Q: What does GW (G0W0 from r2SCAN) give for the Te_I defect in Zn2NI in Pnma (site fraction 1/8)?
A: The computed largest energy gap near the Fermi level is 1.296 eV and the computed E_gap (HOMO-LUMO) is 1.296 eV.

Q: What does HSE06 give for the As_N defect in barium nitride hydride in P-3m1 (site fraction 1/9)?
A: The computed largest energy gap near the Fermi level is 2.395 eV and the computed E_gap (HOMO-LUMO) is 2.395 eV.

Task: estimate the LC-ωPBE+SOC result for a neutral Mg-on-Pb antisite (next to 3 S and 3 Se) in Mg2Pb3S4Se in C2/m (30-atom cell).
Answer: computed largest energy gap near the Fermi level 5.110 eV and computed E_gap (HOMO-LUMO) 5.110 eV

Task: estimate the HSE06 result for InGa3P3Sb in Pm.
Answer: computed largest energy gap near the Fermi level 0.579 eV and computed E_gap (HOMO-LUMO) 0.579 eV

Q: What does HSE06 give for I substituting for Cl in LuWO4Cl in P-1 (1 in 4)?
A: The computed largest energy gap near the Fermi level is 3.611 eV and the computed E_gap (HOMO-LUMO) is 3.611 eV.

Task: estimate the HSE06 result for Br substituting for Cl in Cs2SnCl2At2 in I4/mmm (1 in 10).
Answer: computed largest energy gap near the Fermi level 2.087 eV and computed E_gap (HOMO-LUMO) 2.087 eV

Task: estimate the vdW-DF-cx result for Ca2AgO6I in R3.
Answer: computed largest energy gap near the Fermi level 1.746 eV and computed E_gap (HOMO-LUMO) 1.220 eV

Task: estimate the r2SCAN result for In2GaAl5N8 in Cm.
Answer: computed largest energy gap near the Fermi level 2.352 eV and computed E_gap (HOMO-LUMO) 2.352 eV

Q: What does r2SCANh give for KNaPdS2 in Cmc2_1?
A: The computed largest energy gap near the Fermi level is 2.108 eV and the computed E_gap (HOMO-LUMO) is 2.108 eV.

Q: What does OFR2 give for the Vac_Ge^0 defect (site 4 of 6) in SnGe6Se3Te4 in Cm (42-atom supercell)?
A: The computed largest energy gap near the Fermi level is 0.504 eV and the computed E_gap (HOMO-LUMO) is 0.000 eV.

Task: estimate the HSE06 result for the Vac_O^0 defect (site 3 of 4) in MgAl4O7 in C2/c (48-atom supercell).
Answer: computed largest energy gap near the Fermi level 4.141 eV and computed E_gap (HOMO-LUMO) 4.141 eV

Q: What does r2SCAN+D3(BJ)-ATM give for TaNbO5 in C2?
A: The computed largest energy gap near the Fermi level is 3.304 eV and the computed E_gap (HOMO-LUMO) is 3.304 eV.

Q: What does r2SCAN+D3(BJ) give for ScBi2SbTe6 in Pm?
A: The computed largest energy gap near the Fermi level is 0.814 eV and the computed E_gap (HOMO-LUMO) is 0.814 eV.

Task: estimate the r2SCANh result for the Pb_In defect (next to 1 P and 3 S) in In5P3S3 in Pm (site fraction 1/15) (remark: doubtful: a hybrid seldom loses a moment, so this one has probably kept a false state from its start).
Answer: computed largest energy gap near the Fermi level 1.023 eV, computed E_gap (HOMO-LUMO) 0.000 eV, net spin magnetisation per cell 0.000 μB and maximum local spin moment 0.000 μB

Task: estimate the HSE06 result for the Pb_Mg defect in magnesium acetylide in P4_2/mnm (site fraction 1/16).
Answer: computed largest energy gap near the Fermi level 2.208 eV and computed E_gap (HOMO-LUMO) 2.208 eV

Q: What does GW (G0W0 from r2SCAN) give for ordered Cd0.5Zn0.5O in Cm?
A: The computed largest energy gap near the Fermi level is 0.800 eV and the computed E_gap (HOMO-LUMO) is 0.800 eV.